1. triclinic CdGa2S2Se2 (P1, triclinic), lattice fixed to that of MnGa2S2Se2: evGW0@r²SCAN calculated energy band gap 3.23 eV [experiment: unstrained CdGa2S2Se2 (phase not stated): band gap = 2.67 eV (300 K, direct, absorption)]
2. tetragonal SmRhP (I41md, tetragonal), lattice fixed to that of LaRhP: HSE12s calculated energy band gap 0.00 eV
3. tetragonal CoPt2Pd5 (I4/mmm, tetragonal), FM spin arrangement: PBEsol+SOC calculated energy band gap 0.00 eV
4. Mn3S2Se (P63mc): r²SCAN+SOC calculated energy band gap 0.77 eV
5. tetragonal Ba2Au6SiGe (P4mm, tetragonal), under 8 GPa pressure: mBEEF calculated energy band gap 0.00 eV
6. hexagonal BTe3O3F15 (P63/m, hexagonal), -1.5% equibiaxial strain in (0001): evGW0@r²SCAN calculated energy band gap 9.66 eV
7. tetragonal MgCd2Hg2Te5 (I-4m2, tetragonal), uniaxial [001] strain of -1%: TASK calculated energy band gap 1.05 eV
8. tetragonal TaRu (P4/mmm, tetragonal), uniaxial [001] strain of -0.75%: r²SCAN calculated energy band gap 0.00 eV
9. Mo3IrPtAl3 (P3), P3 order with 58% unlike pairs: HSE calculated energy band gap 0.00 eV
10. orthorhombic Cs3KRb2O6 (Imm2, orthorhombic): B1WC calculated energy band gap 3.27 eV
11. monoclinic Mg4HgS2Te3 (Cm, monoclinic): SCAN0 calculated energy band gap 2.91 eV
12. hexagonal Sr2PdGa3 (P63/mmc, hexagonal): BEEF-vdW calculated energy band gap 0.00 eV